DFT results

Calculations on K<sub>2</sub>RaAm<sub>2</sub>O<sub>7</sub> (I4/mmm, no. 139) with r2SCAN yield a formation energy of -2.52 eV per atom.
Calculations on KNb<sub>4</sub>O<sub>6</sub> (P4/mmm, no. 123) with r2SCAN yield a formation energy of -2.48 eV per atom.
With r2SCAN, we obtain for Bi2TiO5 (C2/c) a formation energy of -2.02 eV per atom.
With r2SCAN+rVV10, we obtain for BaSrVS<sub>4</sub> (P2<sub>1</sub>/m, no. 11) a formation energy of -1.88 eV per atom.
Calculations on Zr<sub>3</sub>Pt<sub>4</sub>Sb<sub>4</sub> (I-42m, no. 121) with r2SCAN yield a formation energy of -1.02 eV per atom.
Calculations on C<sub>12</sub>H<sub>7</sub>CuF<sub>5</sub>N (P-1, no. 2) with r2SCAN+rVV10 yield a formation energy of -0.35 eV per atom.
Calculations on CoGe<sub>2</sub> (I4/mcm, no. 140) with r2SCAN yield a formation energy of 0.06 eV per atom.
With r2SCAN, we obtain for La<sub>5</sub>Zr<sub>3</sub>N<sub>8</sub> (R-3m, no. 166) a formation energy of -1.65 eV per atom.
With r2SCAN, we obtain for Zr<sub>2</sub>Nb<sub>2</sub>Ru (I4/mmm, no. 139) a formation energy of -0.26 eV per atom.
With r2SCAN, we obtain for ZrSnSb (P4/nmm, no. 129) a formation energy of -0.55 eV per atom.
Calculations on RbBaPdF<sub>6</sub> (Imma, no. 74) with r2SCAN yield a formation energy of -2.76 eV per atom.
Calculations on MgPt<sub>2</sub>Al (P4/mmm, no. 123) with r2SCAN yield a formation energy of -1.03 eV per atom.
With r2SCAN, we obtain for Co10B3Sb (Fm-3m) a formation energy of -0.05 eV per atom.
Calculations on La<sub>2</sub>Au<sub>4</sub>Al<sub>3</sub> (Cmce, no. 64) with r2SCAN yield a formation energy of -0.72 eV per atom.
With r2SCAN+rVV10, we obtain for C<sub>10</sub>H<sub>18</sub>P<sub>2</sub>Sn (C2/c, no. 15) a formation energy of -0.06 eV per atom.
Calculations on Ba<sub>2</sub>SrCaPt (P4/mmm, no. 123) with r2SCAN yield a formation energy of -0.43 eV per atom.